{"compound": "cubic Si4GeC3", "space_group": "P-43m", "method": "PET-OMAD-S (machine-learned potential)", "longitudinal sound velocity vl (polycrystalline) [km s⁻¹]": 9.073, "S-wave velocity of the polycrystalline material [km s⁻¹]": 5.378, "θD^el [K]": 761.1}
{"compound": "trigonal Nb2TaC3", "space_group": "P-3m1", "method": "PET-OMAD-S (machine-learned potential)", "remark": "without LO-TO splitting", "maximum zone-center phonon frequency (no LO-TO splitting) [cm^-1]": 666}